First-principles data

organosilicate glass (SiCOH) with CH2 as a quarter of its bridges (modelled as Si32C16O48H32), one HF molecule, at one cell's bottleneck, in a ring of 7 Si, 1 C and 6 O atoms, centred 2 Å from the nearest atom of the undisturbed glass, closest contact H to O 1.45 Å by PBE0-D3(BJ) on r2SCAN+rVV10 geometries (remark: not checked against measurements; the glass is a bond-switching model) => permeation barrier (highest point on the lowest-barrier path through the glass, relative to the free gas) 0.29 eV, diffusion barrier (highest point on the lowest-barrier path through the glass, relative to the lowest-energy site) 0.81 eV